Simulation summary

compound	case	method	remark	result
isolated He⁰–N⁰ atom pair	lowest state found, referenced to the free atoms	scalar-relativistic CCSD(T)	not checked against measurements	V(r = 0.25 Å) 264.7 eV; V(r = 0.3 Å) 177.0 eV; V(r = 0.35 Å) 120.7 eV; V(r = 0.4 Å) 83.52 eV; V(r = 0.45 Å) 58.57 eV; V(r = 0.5 Å) 41.60 eV
isolated Li⁰–V⁰ atom pair	lowest state found, referenced to the free atoms	scalar-relativistic r2SCAN	not checked against measurements; r2SCAN's free V atom has a configuration that isn't the lowest in CCSD(T)	V(r = 1.8 Å) 0.550 eV; V(r = 2 Å) -0.178 eV; V(r = 2.2 Å) -0.580 eV